{"compound": "Ba2 Mo1 O6 Y1", "space_group": "P-1", "system": "neutral Ba-site vacancy (V_Ba), Ba-rich", "method": "r2SCAN+U", "ΔM_net [μ_B]": 0.0}
{"compound": "Ir1 Si3 U1 (101)", "space_group": "I4mm", "system": "top layer U, then Si", "method": "r²SCAN", "electron work function [eV]": 2.69}
{"compound": "In1 Sb2 Te4 (10-17)", "space_group": "R-3m", "system": "top layer Te, then SbTe", "method": "r2SCAN+rVV10", "outward shift δz of outer Te atoms with respect to mid-slab [Å]": 0.00}
{"compound": "zinc-blende GaP", "space_group": "F-43m", "system": "Mg on Ga's site next to a vacancy of Ga", "method": "HSE06", "remark": "Mg_Ga–v_Ga(0) can rearrange into a lower defect; Mg_Ga–v_Ga can rearrange into a lower defect; shallow levels aren't counted", "most positive stable net charge [e]": 0}
{"compound": "cubic YOF", "space_group": "F-43m", "system": "(110) surface, ending in YOF over YOF", "method": "r²SCAN", "surface energy per unit area [J/m²]": 1.10}
{"compound": "Ag1 In1 Mg2 Te4", "space_group": "I-42m", "system": "Mg-on-In antisite defect (Mg_In), in the growth that favours it most", "method": "r2SCAN+rVV10 with HSE06 band edges", "formation energy (charge 0, Fermi level at VBM) [eV]": 1.14, "formation energy (charge -1, Fermi level at VBM) [eV]": 1.29}
{"compound": "IrAl3", "space_group": "P63/mmc", "system": "neutral Al vacancy, site 4f at 1/3 2/3 0.58, Al-rich", "method": "r²SCAN", "unrelaxed defect formation energy [eV]": 0.96, "ΔM_net [μ_B]": 0.0}
{"compound": "chalcopyrite magnesium silicon arsenide", "space_group": "I-42d", "system": "As-on-Si antisite defect (As_Si), in the growth that favours it most", "method": "r2SCAN with HSE06 band edges", "formation energy for E_F in the middle of the band gap [eV]": 1.01}
{"compound": "CdZn3O4", "space_group": "Pmn21", "system": "(010) surface, ending in Zn2O2 over O, from the bulk band edges", "method": "r²SCAN", "ionisation energy [eV]": 6.32}
{"compound": "As1 Ga4 Sb3 (100)", "space_group": "P-43m", "system": "top layer a half-occupied layer of Sb, then 2 Ga, from the bulk band edges", "method": "r2SCAN+rVV10", "electron affinity χ [eV]": 4.67}
{"compound": "Ba1 Mn1 Pr2 S5 (001)", "space_group": "I4/mcm", "system": "top layer a half-occupied layer of S, then BaMn, from the bulk band edges", "method": "r²SCAN", "remark": "4f levels left out", "electron affinity χ [eV]": 4.62}
{"compound": "luzonite (Cu3AsS4)", "system": "S-on-As antisite defect (S_As), in the growth that favours it most", "method": "r2SCAN with HSE06 band edges", "remark": "further charges may be stable", "formation energy (charge -1, Fermi level at VBM) [eV]": 2.06}
{"compound": "Zr3PdPt2In2Ga", "space_group": "Amm2", "system": "(011) surface, ending in half a plane of In over ZrIn", "method": "r²SCAN", "electron work function [eV]": 4.17}
{"compound": "As1 Ge5 Te4 (101)", "space_group": "I4/mmm", "system": "top layer Ge, then As", "method": "r2SCAN+rVV10", "electron work function [eV]": 4.50}
{"compound": "Ba2 Hf1 O4", "space_group": "I4/mmm", "system": "O-site vacancy (V_O), site 4e at 0 0 0.16", "method": "HSE06", "remark": "further charges may be stable", "trap level E_t − E_v (2+/+) [eV]": 2.82, "trap depth E_c − E_t (2+/+) [eV]": 2.04, "trap level E_t − E_v (+/0) [eV]": 4.06, "trap depth E_c − E_t (+/0) [eV]": 0.79}
{"compound": "Ge(SeO3)2", "space_group": "P21/c", "system": "(001) surface, ending in O over Se", "method": "r²SCAN", "surface energy per unit area [J/m²]": 0.70}
{"compound": "Ge2 O6 Zr1 (110)", "space_group": "C2/c", "system": "top layer GeO2, then O, from the bulk band edges", "method": "HSE06", "electron affinity χ [eV]": 3.11}
{"compound": "alpha-Ga2O3", "space_group": "R-3c", "system": "S on O's site, in the growth that favours it most", "method": "r2SCAN with HSE06 band edges", "remark": "further charges may be stable", "formation energy for E_F in the middle of the band gap [eV]": 2.71}
{"compound": "C8H40N4O16P4 (011)", "space_group": "P2_1/c", "system": "top layer H (out of 4 H), then CH2 (out of CH3O2), H (out of HN), a half-occupied layer of H, H, C, N (out of HN), HO2 (out of CH3O2), 2 H, H, 3 H (out of 4 H) and CO", "method": "r2SCAN+rVV10", "surface energy per unit area [J/m²]": 0.21}
{"compound": "GaTe0.5S0.5", "space_group": "P6_3/mmc", "system": "random mixed crystal", "method": "r2SCAN+rVV10", "average nearest-neighbor distance d(Ga–Te) [Å]": 2.64, "average nearest-neighbor distance d(Ga–S) [Å]": 2.36}
{"compound": "Ca1 S4 Sc2 (001)", "space_group": "Pnma", "system": "top layer S, then CaS, from the bulk band edges", "method": "HSE06", "ionisation energy [eV]": 6.30}
{"compound": "Al1 N1 O1 Zn1 (120)", "space_group": "Pca2_1", "system": "top layer Al1 N1 O1 Zn1, then Al1 N1 O1 Zn1, from the bulk band edges", "method": "HSE06", "electron affinity χ [eV]": 3.03}
{"compound": "Cr4GeS8", "space_group": "F-43m", "system": "(110) surface, ending in S (out of CrS2) over CrS (out of CrS2) and Cr2GeS4, from the bulk band edges", "method": "r²SCAN", "electron affinity χ [eV]": 5.41}
{"compound": "Al2 Cu2 S3 Se1", "space_group": "C2", "system": "Si-for-Al substitution (Si_Al), in the growth that favours it most", "method": "r2SCAN with HSE06 band edges", "formation energy (charge +1, Fermi level at VBM) [eV]": -0.41, "formation energy (charge -1, Fermi level at VBM) [eV]": 3.96, "formation energy (charge -2, Fermi level at VBM) [eV]": 6.99, "formation energy (charge -3, Fermi level at VBM) [eV]": 9.96}
{"compound": "Mg1 Na4 O6 Te1", "space_group": "C2", "system": "Sb-for-Te substitution (Sb_Te)", "method": "r2SCAN with HSE06 band edges", "remark": "further charges may be stable", "spectral width of the emission at T = 300 K (e⁻ capture, initial q = 0) [eV]": 0.76}
{"compound": "Ga1 O6 Sc3 (10-11)", "space_group": "R-3", "system": "top layer a half-occupied layer of Sc, then O and O, from the bulk band edges", "method": "HSE06", "ionisation energy [eV]": 6.72}
{"compound": "Cd3 Mg2 S4 Te1", "space_group": "I-4m2", "system": "Te-site vacancy (V_Te), in the growth that favours it most", "method": "r2SCAN+rVV10 with HSE06 band edges", "formation energy for E_F in the middle of the band gap [eV]": 1.12}
{"compound": "C7H12Li2O11S (1-10)", "space_group": "P-1", "system": "top layer Li, then O and H, from the bulk band edges", "method": "r2SCAN+rVV10", "electron affinity χ [eV]": 2.49}
{"compound": "wolframite-type ScTaO4", "space_group": "P2/c", "system": "Ta on Sc's site", "method": "r2SCAN with HSE06 band edges", "emission FWHM at 300 K for hole capture in charge state +1 [eV]": 0.61}
{"compound": "wurtzite gallium mononitride", "space_group": "P6_3mc", "system": "Li-for-Ga substitution adjacent to a Zn-for-Ga substitution (Li_Ga–Zn_Ga)", "method": "HSE06", "remark": "the host may rearrange around Li_Ga–Zn_Ga(+1); a lower state of Li_Ga–Zn_Ga(+1) may be missing", "binding energy of the complex for p-type limit, E_F = E_v (energy released on pairing) [eV]": 1.49}
{"compound": "O4 Y2 Zn1", "space_group": "C2/m", "system": "Cl-for-O substitution (Cl_O), site 4i at 0.3 0 0.93, in the growth that favours it most", "method": "r2SCAN with HSE06 band edges", "formation energy for E_F in the middle of the band gap [eV]": 0.67}
{"compound": "Rh2 Sc1 Si2 (001)", "space_group": "I4/mmm", "system": "top layer a half-occupied layer of Sc, then Si", "method": "r²SCAN", "outward shift δz of outer Sc atoms with respect to mid-slab [Å]": -0.50}